First-principles data

Formula  Symmetry  Method  Result
Ba7AuSb2O2  I4/mmm  r2SCAN+rVV10  n(Sb 5p) per atom summed over filled states 4.8; centroid of the occupied Sb 5p PDOS (E_F = 0) -2.05 eV; n(O 2p) per atom summed over filled states 5.3; centroid of the occupied O 2p PDOS (E_F = 0) -4.03 eV
pyrochlore iridate Eu2Ir2O7  -  r2SCAN  n(O 2p) per atom summed over filled states 4.8; centroid of the occupied O 2p PDOS (E_F = 0) -4.40 eV